Computed values

* Sr2ZrTiO6 in I4/m, no. 87, (100) surface plane, 5.6 Å thick film: DFT (PBEsol) ionization energy 5.4 eV
* SnGe2C3 in Imm2, no. 44, (010) surface plane, film thickness: 5.0 Å, termination: H: r2SCAN meta-GGA ionization energy 4.5 eV
* ε-In2S3, (0001) surface plane, 11.7 Å thick film: RPBE ionization energy 6.7 eV
* Zr3TiS8, sheet: HSE06 hybrid DFT ionization energy 6.9 eV
* Al3InAsSb3 in R3m, no. 160, (11-20) surface plane, 4.3 Å thick film: PBEsol+D3(BJ) ionization energy 4.3 eV
* GaAlSe3 in Cc, no. 9, (010) surface plane, 13.7 Å thick film: HSE06@PBE ionization energy 6.6 eV
* SiSn in Imm2, (010) surface, 4.2 Å film, hydrogen-capped: DFT-LDA ionization energy 4.5 eV
* MgZn4S5 in I-4, no. 82, (100) surface plane, 17.1 Å thick film: DFT (PBE) ionization energy 6.0 eV